A (103) slab of tetragonal Cu2 Ga1 Ni1 Zn1 [I4mm] (ISPIN = 1) was studied in DFT (r2SCAN), where its surface formation energy equals 1.54 J m⁻².

Within r2SCAN+rVV10, a (0001) slab of rhombohedral Bi3 S6 Sb1 [R-3m] is found to have a surface formation energy of 0.14 J m⁻².

rhombohedral Sb2 Sn2 Sr1 [R-3m] was studied in rev-vdW-DF2, where its cell volume per atom equals 32.6 Å³/atom.

NaSrLaZn3O6 [Pna21] was studied in DFT (r2SCAN), where its crystal density equals 5.64 g cm⁻³, its E_compound − E_competing phases equals 25 meV per atom and its cohesive energy equals 4.61 eV per atom.